Simulation summary

Within DFT-HSE06, ordered Hf2.5Ti1.5Mo3 (Pm) (remark: doubtful: it includes the strain energy of another functional's geometry) is found to have an E_form of 0.12 eV per atom.
Within r2SCAN+D3(BJ), C8H5FN4 (P-1) (under an applied pressure of 3 GPa) is found to have a mean atomic volume of 8.6 A^3/atom.
Within PET-OMAD-S (machine-learned potential), Al3As2B3Sb4 (P3m1) (remark: without LO-TO splitting) is found to have a highest phonon wavenumber at q = 0 (without LO–TO splitting) of 589 cm-1.
AgAl3Pr (I4mm) (ε_biax = -0.75% in the (100) plane) was studied in DFT-PBEsol, where its mean atomic volume equals 19.9 A^3/atom.